First-principles data

Mn2NbS6 in No. 148
functional: r2SCAN+rVV10
remark: the magnetic order is undecided
net moment: 0.56 μB per atom

Mg5Rh2 in No. 194
functional: r2SCAN
net moment: 0.00 μB per atom

AuSi in No. 74
functional: r2SCAN
net moment: 0.00 μB per atom

Fe3Co7 in No. 12
functional: r2SCAN+rVV10
net moment: 2.19 μB per atom